Simulation summary

Task: estimate the MACE-MPA-0 (machine-learned potential) result for a neutral ruthenium antisite on the tellurium site in RuTe₂ (ruthenium telluride) (space group Pa3̄) (24-atom supercell, Te-rich conditions).
Answer: E_form 4.8 eV

Q: What does GGA-PBEsol give for a film with its surfaces parallel to the (001) planes of TiSi (titanium silicide) (t ≈ 10 Å, outermost Si atoms replaced with C)?
A: The avg. NN distance r_NN is 2.309 Å, the out-of-plane distance between the outermost atoms is 8.404 Å and the distance from a substituent to the closest unsubstituted atom of the slab is 2.106 Å.

Task: estimate the PBE+D3(BJ) result for the (1 1 0) surface plane of B1 MgS (t_film = 7.3 Å).
Answer: E_vac − E_CBM 3.8 eV

Task: estimate the GGA-PBE result for the (101̄0) surface plane of PtAu intermetallic (space group R3̄m) (t_film = 5.7 Å).
Answer: theoretical energy band gap 0.0 eV
Experiment gives bulk Au0.5Pt0.5 (alloy) a band gap of 0 eV (metallic, no gap).